First-principles data

Compound; System; Theory; Remark; Result
hydroxylated SiO2(101) in the α-cristobalite phase with 4.9 single (Q³) silanol sites per nm²; aniline adsorbed, in-plane cell area 1.63 nm²; transition-state theory on HSE06-D3(BJ)//r2SCAN+rVV10; not checked against measurements; "Arrhenius activation energy for molecular desorption (250 °C) 0.80 eV; log10 of the first-order rate constant for molecular desorption in s⁻¹ at 150 °C 7.8; log10 of the first-order rate constant for molecular desorption in s⁻¹ at 250 °C 9.7; log10 of the first-order rate constant for molecular desorption in s⁻¹ at 350 °C 10.9; log10 of the first-order rate constant for molecular desorption in s⁻¹ at 450 °C 11.8"
clean ruthenium (0001) surface; bis(ethylbenzene)molybdenum adsorbed, in-plane cell area 1.01 nm²; transition-state theory on r2SCAN+rVV10; "a structure isn't fully relaxed; crowded by its periodic images; the adsorbed molecule has a nearly broken bond"; "Arrhenius activation energy for molecular desorption (250 °C) 3.53 eV; log10(ν_des / s⁻¹) for desorption of the intact molecule at 250 °C 18.6; log10 of the first-order rate constant for molecular desorption in s⁻¹ at 150 °C -23.6; log10 of the first-order rate constant for molecular desorption in s⁻¹ at 250 °C -15.5; log10 of the first-order rate constant for molecular desorption in s⁻¹ at 350 °C -10.0; log10 of the first-order rate constant for molecular desorption in s⁻¹ at 450 °C -6.1"